First-principles data

## CeCuOTe (space group P4/nmm), (100) surface, 4.0 Å film
r²SCAN results
CBM depth below vacuum: 3.07 eV

## Pt2Cu3Al4 (space group P2/m), neutral Pt vacancy (site 2 of 2), 36-atom cell
r²SCAN results
average outward displacement of the defect's nearest neighbors: -0.079 Å
maximum atomic displacement in the host lattice: 0.227 Å

## nordenskiöldine (CaB2SnO6), neutral boron vacancy defect (VB), 40-atom supercell
evGW0@r2SCAN results
theoretical gap between the highest occupied and lowest unoccupied levels: 3.145 eV

## GaBAl6N4As4 (space group P1)
MACE-MPA-0 (machine-learned potential) results
remark: doubtful: it relaxed to a cell whose proportions differ from the given one's by over 8%
aggregate compressional wave velocity VP: 6.298 km s⁻¹
polycrystalline transverse sound velocity: 3.129 km s⁻¹
Debye temperature from elastic constants: 421.9 K

## Ag13Pd3 (space group Amm2, #38), zinc at the silver position (ZnAg) (site 4 of 7), 1-in-26 replacement
r²SCAN results
a-axis length: 8.198 Å
lattice parameter b: 7.964 Å
c: 8.152 Å
doped-site bond distance d_avg, averaged over the 12 nearest neighbours: 2.848 Å
lattice volume change on a per-atom basis: -0.697 %

## BiIn2Te (space group Cmcm, #63)
LDA results
N(E) within ~0.2 eV of EF: 0.326 states/eV per atom

## CuPS(010) surface (space group Pnma, #62), t_film = 3.5 Å
HSE results
remark: doubtful: it includes the strain energy of another functional's geometry
surface energy per unit area: 0.34 J/m2

## GaCu2Ni3(11-20) surface (space group P-3m1, #164), t_film = 7.9 Å
v2-sregTM results
N(E) within ~0.2 eV of EF: 0.509 states/eV per atom

## magnesium metavanadate (space group C2/m, #12), hydrogen at the oxygen position (H_O) (2-fold site), 1-in-36 replacement
HISS results
net spin magnetization integrated over the cell: 1 Bohr magnetons
largest atomic spin magnetic moment: 0.778 Bohr magnetons

## Cu4Ni4Pt(100) surface (space group I4/mmm, #139), t_film = 15.2 Å
GGA-PBEsol results
mean nearest-neighbour (NN) spacing: 2.465 Å
film thickness measured between the outermost atomic centers: 13.76 Å
min. internuclear distance: 2.434 Å

## Ni3Co8Fe (space group P-31m, #162)
PBEsol+DMFT results
maximum long-time d-shell magnetic moment in the paramagnetic phase: 1.747 Bohr magnetons
maximum equal-time d-shell moment: 2.364 Bohr magnetons
mass enhancement m*/m: 2.287

## GaAlAuTi (space group Pmmm, #47)
PBEsol+DMFT results
maximum long-time d-shell magnetic moment in the paramagnetic phase: 0.169 Bohr magnetons
maximum equal-time d-shell moment: 1.665 Bohr magnetons
mass enhancement m*/m: 1.158

## AgCuHPS4 (space group P1, #1)
GGA-PBEsol results
polycrystalline transverse sound velocity: 2.235 km s⁻¹
Debye temperature from elastic constants: 285.3 K

## ordered Mg0.5Zn0.5O(100) surface (space group P-4m2, #115), t_film = 14.6 Å
GGA-PBEsol results
surface energy per unit area: 1.22 J/m2

## AlGa2AsTe3(010) surface (space group Cm, #8), t_film = 4.1 Å
GGA-PBEsol results
CBM depth below vacuum: 3.81 eV

## AgCo2(10-10) surface (space group P-3m1, #164), t_film = 4.5 Å
GGA-PBEsol results
N(E) within ~0.2 eV of EF: 0.999 states/eV per atom
DOS spin polarization near EF: -69.40 %
largest atomic spin magnetic moment: 1.789 Bohr magnetons